DFT results

Zn$_{2}$SeTe (010) (#8), thickness t = 10.4 Å by DFT (r2SCAN) -> surface energy 0.3 J m-2